DFT results

| crystal | system | method | remark | result |
|---|---|---|---|---|
| H_i near the interface of Si0.5Ge0.5 pseudomorphically grown on Si(001) | 8.1 Å into the Si0.5Ge0.5 from interface 1, bonded to 1 Ge + 1 Si at charge +1, bonded to 1 Si at charge -1 | HISS | one site in one model; a metastable level in HSE06; the same calculation in HSE06 missed its lab check | E(+1/0) − E_V, with E_V of Si0.5Ge0.5 0.86 eV; E(0/-1) − E_V, with E_V of Si0.5Ge0.5 0.11 eV |
| dangling bond on Si back-bonded to one Ge, one O and one Si near the interface between SiO2 and Si0.5Ge0.5(001) strained to the Si lattice | 0.7 Å into the Si0.5Ge0.5 from interface 2 | DFT-HSE06 | one site in one model; this method failed its lab check on Si and SiC | E(+1/0) − E_V, with E_V of Si0.5Ge0.5 0.11 eV; E_c − E(+1/0), Si0.5Ge0.5 0.63 eV; ε(+1/0) − E_VBM, a-SiO2 4.79 eV; thermodynamic transition level (+1/0), energy below the conduction band minimum of amorphous SiO2 2.68 eV |
| V_O defect in the vicinity of the interface between HfO2/SiO2 and Si0.5Ge0.5(001) coherently strained to Si | 0.1 Å into the amorphous SiO2 from interface 1, the upper (001) face of Si0.5Ge0.5 against SiO2, at a site bonded to 2 Si | TASK | one site in one model; one charge is only metastable; the same calculation in HSE06 missed its lab check | E(0/-1) − E_V, with E_V of Si0.5Ge0.5 3.15 eV |